- Ti4FeSb2 [I4/mcm]: DFT-r2SCAN states at the Fermi level per eV per atom of its element (Ti 3d) 0.75, states at the Fermi level per eV per atom of its element (Fe 3d) 0.58, states at the Fermi level per eV per atom of its element (Sb 5s) 0.006, states at the Fermi level per eV per atom of its element (Sb 5p) 0.080
- SrPdCd2 [Cmcm]: DFT-r2SCAN states at the Fermi level per eV per atom of its element (Sr 4d) 0.84, states at the Fermi level per eV per atom of its element (Pd 4d) 0.15, states at the Fermi level per eV per atom of its element (Cd 4d) 0.007